{"formula": "Cd3Mg2S4Se", "sg": "#44", "case": "(100) surface, 8.2-Å-thick slab", "xc": "HSE06", "surface energy [J/m2]": 0.45}
{"formula": "ordered Rb0.8K0.2H", "sg": "#166", "case": "(11-20) surface, 8.3-Å-thick slab", "xc": "PBEsol", "surface energy [J/m2]": 0.27}
{"formula": "CoLaGe3", "sg": "#107", "case": "(100) surface, 4.3-Å-thick slab", "xc": "HSE03", "remark": "doubtful: it includes the strain energy of another functional's geometry", "surface energy [J/m2]": 1.18}
{"formula": "InZnRhSr", "sg": "#160", "case": "(11-20) surface, 6.6-Å-thick slab", "xc": "r2SCAN", "surface energy [J/m2]": 0.89}
{"formula": "SnZnYb", "sg": "#186", "case": "(10-10) surface, 8.0-Å-thick slab", "xc": "PBEsol", "surface energy [J/m2]": 1.30}
{"formula": "PtIr3", "sg": "#166", "case": "(11-20) surface, 5.5-Å-thick slab", "xc": "HSE06", "remark": "doubtful: it includes the strain energy of another functional's geometry", "surface energy [J/m2]": 3.00}
{"formula": "α-Ga2O3", "case": "(11-20) surface, 10.0-Å-thick slab", "xc": "HSE06", "surface energy [J/m2]": 1.53}
{"formula": "AgCoZr4", "sg": "#123", "case": "(110) surface, 6.8-Å-thick slab", "xc": "PBEsol", "surface energy [J/m2]": 1.86}
{"formula": "UBi2", "sg": "P4/nmm", "case": "(100) surface, 11.0 Å film", "xc": "PET-OMat-S (machine-learned potential)", "remark": "not the ground state", "surface energy [J/m2]": 0.73}
{"formula": "CrLiGe2O6", "sg": "#15", "case": "(001) surface, 10.2-Å-thick slab", "xc": "PET-OMat-S (machine-learned potential)", "surface energy [J/m2]": 1.06}
{"formula": "Al3Ni5", "sg": "#55", "case": "(100) surface, 9.9-Å-thick slab", "xc": "HSE06", "remark": "doubtful: it includes the strain energy of another functional's geometry", "surface energy [J/m2]": 2.27}
{"formula": "Al2Si2O7", "sg": "#12", "case": "(010) surface, 12.2-Å-thick slab", "xc": "MACE-MPA-0+D3(BJ) (machine-learned potential)", "surface energy [J/m2]": 1.42}
{"formula": "Ti5PtZn2", "sg": "I4/mmm", "case": "(100) surface, 7.6 Å film", "xc": "r2SCAN", "remark": "doubtful: it includes the strain energy of another functional's geometry", "surface energy [J/m2]": 1.88}
{"formula": "AuY5Te4", "sg": "#87", "case": "(001) surface, 9.1-Å-thick slab", "xc": "r²SCAN+SOC", "remark": "doubtful: it includes the strain energy of another functional's geometry", "surface energy [J/m2]": 0.57}
{"formula": "GaPt2Fe", "sg": "#139", "case": "(100) surface, 7.8-Å-thick slab", "xc": "PBEsol", "surface energy [J/m2]": 2.01}
{"formula": "SnNiSb", "sg": "#31", "case": "(100) surface, 10.3-Å-thick slab", "xc": "PBEsol", "surface energy [J/m2]": 1.04}